Computed values

Crystal & Symmetry & System & Functional & Remark & Result \\
\hline
monoclinic PdHf$_{2}$Si$_{2}$ & C2/m & germanium-for-silicon substitution ($\mathrm{Ge_{Si}}$) (next to 5 Hf, 3 Pd and 1 Si), 1 in 12 & r2SCAN meta-GGA & - & lattice parameter a 10.19 angstrom; lattice constant b 3.929 angstrom; unit-cell edge length c 9.437 angstrom; average distance from the impurity site to the 9 nearest atoms 2.672 angstrom; volume change per atom 0.533 % \\
rhombohedral LuFrSe$_{2}$ (11$\bar{2}$0) surface & R$\bar{3}$m & 6.2 Å film & HSE06 hybrid DFT & - & calculated bandgap energy 2.18 eV \\
monoclinic AlIn$_{3}$Sc$_{4}$N$_{8}$ & Pm & neutral aluminum antisite on the indium site ($\mathrm{Al_{In}}$) (site 1 of 3), 32-atom cell, from the pure elements & MACE-MPA-0 (machine-learned potential) & - & energy of formation -2.61 eV \\
monoclinic Sn$_{2}$Ge$_{3}$ & Cm & manganese-for-tin substitution ($\mathrm{Mn_{Sn}}$) (next to 3 Ge and 1 Sn), 1 in 12 & r2SCAN meta-GGA & - & density of states within about 0.4 eV of the Fermi energy 0.176 states/eV per atom; spin polarization around the Fermi energy 29.19 %; net spin magnetization integrated over the cell 3.813 μB; max. atomic spin moment m$_{s}$ 3.984 μB \\
BaSrIn & - & (110) film, about 14 Å thick, with La for the outermost Ba & r2SCAN meta-GGA & - & work function 2.99 eV \\
NaCa2NTe & C2/m & - & r2SCAN meta-GGA & - & cell volume per atom 22.2 Å^3/atom \\
orthorhombic AuSrP (100) surface & Immm & 8.6 Å film & PET-OMat-S (machine-learned potential) & - & surface energy 0.74 J m⁻² \\
trigonal Nb$_{3}$TeCl$_{7}$ & P$\bar{3}$m1 & isolated sheet, 2 layers & DFT-LDA & - & electron affinity (EA) 4.79 eV \\
monoclinic SnSr$_{2}$SbP & Cm & - & HSE06 hybrid DFT & - & mixing enthalpy with respect to Cmc21 Sr$_{2}$SnSb$_{2}$ and Cmc21 Sr$_{2}$SnP$_{2}$ 28.88 meV atom⁻¹ \\
WSTe & P63mc & sheet, 2 layers & rev-vdW-DF2 & doubtful & IP 3.36 eV \\
orthorhombic AlInAsSb & Pmn2$_{1}$ & neutral arsenic antisite on the aluminum site ($\mathrm{As_{Al}}$), 32-atom cell, from the pure elements & GGA-PBEsol & - & energy of formation 1.58 eV \\
orthorhombic CaKClBr$_{2}$ & Cmcm & - & GGA-PBEsol & - & cell volume per atom 29.7 Å^3/atom \\